Simulation summary

| Compound | Symmetry | Theory | V/N [Å³ per atom] |
|---|---|---|---|
| strontium tin arsenide SrSnAs | Cmcm, #63 | PET-OMat-S (machine-learned potential) | 29 |
| intermetallic Ir2Rh2Cu | Cm, #8 | PET-OMAD-S (machine-learned potential) | 13 |